Crystal	Space group	System	Functional	Remark	Result
CuZrF6	C2/m, no. 12	(001) face, 12.4 Å film	CHGNet 0.3.0+D3(BJ) (machine-learned potential)	-	γ_surf 0.26 J/m2
YScPd4Sn2	R-3m	(11-20) surface, 9.3 Å film	DFT (PBEsol)	-	electron work function 3.79 eV
Ba6NiCu	P-31c, no. 163	(11-20) face, 7.6 Å film	r²SCAN+rVV10	-	density of states within about 0.2 eV of the Fermi energy 1.009 states/eV per atom
Zr3VIn2C2	P3m1, no. 156	substitutional phosphorus on the carbon site (next to 3 V and 3 Zr), 1 in 8	HISS	doubtful: the cells may be in different spin or electronic states, so their differences needn't come from the stated change	density of states within about 0.4 eV of the Fermi energy 0.232 states/eV per atom; total spin moment m_s of the cell 5.203 μB